## Si(001)-(2×1) with no spectator adsorbates around the reaction site, reaction GeH3* → GeH2* + H* (decomposition of an adsorbed fragment; the group's H moves to a surface Si atom that is three or more bonds from its site) at the two atoms of one dimer (Si-GeH3 and Ge-H), 2.36 nm² surface cell
r²SCAN+rVV10 results
remark: a bare dimer is flat rather than buckled in some state
product-state bond length of the newly formed H–Si bond: 1.49 angstrom